DFT results

## WRh2Cu in I4/mmm, (100) surface, 9.6 Å film
WC results
work function: 4.77 eV

## W2S3Te in C2/m, sheet, 2 layers
PET-OMAD-S+D3(BJ) (machine-learned potential) results
cleavage energy: 0.95 J/m²